Simulation summary

r2SCAN on r2SCAN+rVV10 geometries predicts that the reaction B-O + HCl → B-Cl + H-O of one molecule with one B-O bond in borosilicate glass (Si30B8O72 model, Si:B = 15:4) (at one 1.36 Å bond picked for a low transition state, with the attacked B bonded to 3 O, and the leaving O to 1 B and 1 Si at an angle of 138° to the bond) (remark: not checked against measurements; the glass is a bond-switching model) has a relative energy ΔE of the reactant complex (free gas + empty glass = 0) of -0.20 eV.
r2SCAN on r2SCAN+rVV10 geometries predicts that a C atom (in C2H8NSi; bonded to 2 H, N and C) of the adsorbed product of the step O-SiH2(NEt2)* → O-SiH2(NHEt)* + CH2=CH2 (earlier: SiH2(NEt2)2 binds at O-H and loses NEt2 as HNEt2) on am-SiO2 with a surface OH concentration of 4.1 per nm² (coverage 0.69 per nm²) (remark: one small patch, and a learned potential made the glass; the surface is metastable, as it has a lower form; the product may have lower forms) has a ground-state Bader charge of C of 0.31 e, a net Bader charge of the core-ionized carbon atom, core-hole charge included of -0.77 e and a screening electrons gained by the adsorbate with the core hole (Bader count, which overstates charge transfer) of 0.09.
transition-state theory with Eckart tunneling on CCSD(T)//ωB97X-D3(BJ) gives the gas-phase insertion reaction of SiCl2 with RhH(CO)4 giving Rh(SiHCl2)(CO)4 (remark: the same calculation in ωB97M-V missed its lab check on rates; may be far slower at low pressure; its basis overbinds saddles with such heavy atoms, so the barrier is probably too low) a log10 of the bimolecular rate constant in cm³/(molecule·s) at 100 °C (high-pressure limit) of -24.4, a log10 of the bimolecular rate constant in cm³/(molecule·s) at 200 °C (high-pressure limit) of -22.4, a log10 of the bimolecular rate constant in cm³/(molecule·s) at 300 °C (high-pressure limit) of -21.1 and a log10 of the bimolecular rate constant in cm³/(molecule·s) at 400 °C (high-pressure limit) of -20.1.
RPBE//r2SCAN+rVV10 predicts that the etch step (*Ge)SiH2(OH) + HF(g) → *GeH + SiH2F(OH)(g) (HF breaking the last Si-Ge back bond) on Ge(111):H (1 H per top Ge) (1.25 nm² cell) (remark: not checked against measurements) has an adsorption energy ΔE_ads of the unreacted species (more negative = more strongly bound) of -0.19 eV, a reaction energy ΔE_r (free reactants → free products) of -1.25 eV, a ΔE (separated reactants → adsorbed products) of -1.02 eV and an energy required to desorb the volatile reaction product of -0.23 eV.
PBEsol on r2SCAN geometries predicts that Be diffusion by exchange with a vacancy in Re [No. 194] (on Re's site, paired with a vacancy of Re) (remark: not checked against measurements) has an activation energy for migration in three dimensions of 1.54 eV, a highest saddle-point energy for solute jumps, relative to the most stable solute–vacancy pair of 1.19 eV and a vacancy–solute binding energy, positive for attraction of 0.15 eV.
PBEsol on r2SCAN geometries predicts that substitutional iridium on an tantalum site in a-Ta2N (mean over sites) (remark: not checked against measurements; a learned potential made the glass; other atoms move most in some hops; some hops don't start from their lowest state; only 1 site gave a value; sites were chosen for an easy hop of the host's atom) has a Q − Q_self for the vacancy hop, with Ta as the self-diffusing atom (barrier difference less binding) of -1.93 eV.
rev-vdW-DF2 predicts that Zr(C2H4)Cl3 on the Al-terminated (110) surface of D0₂₃ ZrAl3 has a net QTAIM charge on the adsorbate of -2.14 e, a ΔΦ upon adsorption (1 adsorbate per 1.47 nm²) of 0.04 eV and a top harmonic vibrational frequency of the adsorbed species of 2971 cm⁻¹.
r2SCAN on r2SCAN+rVV10 geometries predicts that 2H-MoS2 (P63/mmc) with O on 6.25% of the S sites (2.3×10²¹ cm⁻³) (bulk layered crystal, periodic array of neutral dopants, at the undoped r2SCAN+rVV10 lattice, no spin-orbit coupling) (remark: not checked against measurements) has a ratio of free-carrier concentration in the host bands to dopant concentration of 0.00.